{"formula": "Sc5NiAg4", "case": "(110) film, about 9 Å thick (on the ordered crystal's own axes), with Au for the outermost Ag", "xc": "rev-vdW-DF2", "calculated energy band gap [eV]": 0.00}